First-principles data

HSE06@PBE predicts that monoclinic AlNbO₄ (+0.5% uniaxial strain along [100]) has a calculated minimum direct band gap of 5.858 eV.